non-crystalline Ga-Zn oxide of metal composition Ga:Zn = 1:1, 36 Zn atoms, quenched sample no. 7, free of defects; r²SCAN (remark: such values missed their lab check; a learned potential made the glass); avg. ⁶⁷Zn QCC magnitude (C_Q, all sites) 22.2 MHz; average absolute ⁶⁷Zn NQCC (C_Q) across the 30 sites bonded to 4 O atoms 23.1 MHz; average absolute ⁶⁷Zn NQCC (C_Q) across the 6 sites bonded to 5 O atoms 17.5 MHz
non-crystalline In-Zn oxide of metal composition In:Zn = 1:1, 36 Zn atoms, quenched sample no. 5, free of defects; HSE06 on r2SCAN geometries (remark: such values missed their lab check; a learned potential made the glass); avg. ⁶⁷Zn QCC magnitude (C_Q, all sites) 22.7 MHz; average absolute ⁶⁷Zn NQCC (C_Q) across the 29 sites bonded to 4 O atoms 22.7 MHz; average absolute ⁶⁷Zn NQCC (C_Q) across the 6 sites bonded to 5 O atoms 18.0 MHz
non-crystalline In-Zn oxide of metal composition In:Zn = 1:5, defect-free; HSE06 on r2SCAN geometries (remark: such values missed their lab check; a learned potential made the glass); maximum mean magnitude of the ⁶⁷Zn nuclear quadrupole coupling constant C_Q over 6 quenched samples 21.3 MHz; 1σ quench-to-quench scatter of the mean absolute C_Q of ⁶⁷Zn (6 quenched samples) 0.7 MHz